First-principles data

When trigonal LiYCu2P2 (#164) is calculated with optB88-vdW, the N(E) within ~0.2 eV of E_F is 0.074 states/eV per atom.